DFT (r2SCAN) gives InGaPAs [I212121] a speed of sound (shear waves, polycrystal) of 2.844 km s⁻¹ and a θD from elastic constants of 325.8 K.
MACE-MPA-0+D3(BJ) (machine-learned potential) gives Y2InN3 [C2/m] a speed of sound (shear waves, polycrystal) of 3.814 km s⁻¹ and a θD from elastic constants of 525.4 K.
DFT (PBEsol) predicts that ScAl5N6 [C2/m] has a speed of sound (shear waves, polycrystal) of 6.850 km s⁻¹ and a θD from elastic constants of 1089 K.
PET-OMat-S (machine-learned potential) gives LiSbTe2 [Imma] a speed of sound (shear waves, polycrystal) of 1.901 km s⁻¹ and a θD from elastic constants of 206.6 K.
Measurements on CdTe (F-43m) find a transverse speed of sound of 1.7 km/s (zincblende, 300 K) and a Debye temperature of 164 K (from elastic constants). DFT (PBEsol) gives zinc blende CdTe a speed of sound (shear waves, polycrystal) of 1.552 km s⁻¹ and a θD from elastic constants of 160.0 K.
DFT (PBE) predicts that Al2SbAs [P-4m2] has a speed of sound (shear waves, polycrystal) of 2.932 km s⁻¹ and a θD from elastic constants of 324.1 K.
DFT (PBEsol) predicts that LuYTa2O8 [C2] (fixed LaYTa2O8 cell) has a speed of sound (shear waves, polycrystal) of 2.656 km s⁻¹ and a θD from elastic constants of 377.0 K.
DFT (LDA) predicts that Hg2SSe [R-3m] has a speed of sound (shear waves, polycrystal) of 1.719 km s⁻¹ and a θD from elastic constants of 208.7 K.